DFT results

SiFI(ads) → SiI(ads) + F(ads) on Si-terminated CoSi₂(111)
functional: RPBE//rev-vdW-DF2
activation energy (Ea) relative to the adsorbed reactant state: 0.85 eV

reaction CH₃CH(a) → CH₃C(a) + H(a) on Al-terminated γ-TiAl(110)
functional: rev-vdW-DF2
remark: this method missed its lab check
activation energy (Ea) relative to the adsorbed reactant state: 0.41 eV

the reaction cyclo[CCCHCHCHCH]* → CHCHCHCHCC* on Mo(111)
functional: optB88-vdW//rev-vdW-DF2
remark: the same calculation in rev-vdW-DF2 missed its lab check
activation energy (Ea) relative to the adsorbed reactant state: 0.71 eV

the reaction cyclo[CH(SiI2)CHCHCHCH]* → cyclo[CH(SiI)CHCHCHCH]* + I* on Si-terminated C54-TiSi2(111)
functional: RPBE//rev-vdW-DF2
activation energy (Ea) relative to the adsorbed reactant state: 0.02 eV

reaction Si2* → 2 Si* on Si-terminated PtSi(011) (axes b < a < c)
functional: rev-vdW-DF2
remark: this method missed its lab check
activation energy (Ea) relative to the adsorbed reactant state: 0.58 eV

RuOF₃* → RuF₃* + O* on Ru(0001)
functional: optB88-vdW//rev-vdW-DF2
remark: the same calculation in rev-vdW-DF2 missed its lab check
activation energy (Ea) relative to the adsorbed reactant state: 0.38 eV

the reaction cyclo[CH2CH2CH2CH2CH2]* → cyclo[CH2CH2CH2CH2CH]* + H* on Al/Co-terminated CoAl(110)
functional: rev-vdW-DF2
remark: this method missed its lab check
activation energy (Ea) relative to the adsorbed reactant state: 0.64 eV
transition-state energy referenced to the vapour-phase reactant: 0.11 eV

SiFCH₃(a) → SiCH₃(a) + F(a) on the Si-terminated (112) face of the tetragonal polymorph of WSi₂
functional: optB88-vdW//rev-vdW-DF2
remark: the same calculation in rev-vdW-DF2 missed its lab check; the surface itself rearranges
activation energy (Ea) relative to the adsorbed reactant state: 0.71 eV

CH₃N(C)CH₂CNCH₃* → CH₃N(C)CH₂CNCH₂* + H* on Co(0001)
functional: RPBE//rev-vdW-DF2
activation energy (Ea) relative to the adsorbed reactant state: 1.30 eV

surface reaction CNH* → CN* + H* on the Si-terminated MnP-type RhSi(011) surface (axes b < a < c)
functional: r2SCAN+rVV10//rev-vdW-DF2
remark: the same calculation in rev-vdW-DF2 missed its lab check
activation energy (Ea) relative to the adsorbed reactant state: 0.89 eV

CH₂CCH₂(ad) → CH₂CCH(ad) + H(ad) on β-Mo₂N(001) (Mo/N-terminated)
functional: r2SCAN+rVV10//rev-vdW-DF2
remark: the same calculation in rev-vdW-DF2 missed its lab check
activation energy (Ea) relative to the adsorbed reactant state: 0.56 eV
transition-state energy referenced to the vapour-phase reactant: -2.69 eV

C₂H₆* → 2 CH₃* on the Si-terminated IrSi(011) surface (b < a < c)
functional: r2SCAN+rVV10//rev-vdW-DF2
remark: the same calculation in rev-vdW-DF2 missed its lab check
activation energy (Ea) relative to the adsorbed reactant state: 2.08 eV
transition-state energy referenced to the vapour-phase reactant: 1.78 eV

CH₂C(O)O* → CHC(O)O* + H* on Rh(111)
functional: rev-vdW-DF2
remark: this method missed its lab check
activation energy (Ea) relative to the adsorbed reactant state: 0.81 eV

the reaction Ir(cyclo[CCH2CH2CHCHCH2CH2CH])* → Ir* + cyclo[CCH2CH2CHCHCH2CH2CH]* on Ir(111)
functional: RPBE//rev-vdW-DF2
remark: the barrier may be too low, as DFT didn't follow the whole path; a much lower path may exist; DFT didn't follow the whole path
activation energy (Ea) relative to the adsorbed reactant state: 1.99 eV

loss of one F atom from adsorbed AlFI₂ to the Al/Ir-terminated IrAl(110) surface, leaving AlI₂* and F*
functional: r2SCAN+rVV10//rev-vdW-DF2
remark: the same calculation in rev-vdW-DF2 missed its lab check; further bonds break past the saddle
activation energy (Ea) relative to the adsorbed reactant state: 1.64 eV
transition-state energy referenced to the vapour-phase reactant: -1.88 eV

AlCl₃F(ads) → AlCl₃(ads) + F(ads) on Al-terminated Al₃Ta(110)
functional: RPBE//rev-vdW-DF2
activation energy (Ea) relative to the adsorbed reactant state: 0.26 eV